Formula  Symmetry  Functional  E_mix (ref. In2GaAl3Sb6 and In2GaAl3As6, both Cm) [meV/atom]
In2GaAl3Sb5As  Cm  PBEsol  6.445